compound	symmetry	system	theory	result
(001) KLiCu2Cl4 surface	I222, orthorhombic	12.0 Å film	HISS	ionization potential 6.87 eV
Mg2Si	Pnma, orthorhombic	Mg-site Sn (12-fold site), 1 in 16	MACE-MPA-0 (machine-learned potential)	substitution energy 0.74 eV